Computed values

At the HSE06 ΔSCF on r²SCAN+rVV10 geometries level, a surface Zr atom (bonded to 6 O, and to O of the adsorbate; 1.4 Å below the adsorbate-free surface's top heavy atom; one of 2 alike) beside reacted CF3COOH (split into C2F3O2 (on Zr) and H (on O)) on clean monoclinic ZrO2(-111) slab (coverage 0.75 per nm²) (remark: its lab check passed, but had no case like this; its calibration, in a metal, may not carry over; other products may be lower; less sure for a transition metal in a compound) shows a Zr 3d5/2 BE (vs. E_vac of the adsorbate-free surface, one-point calibration to experiment) of 186.79 eV.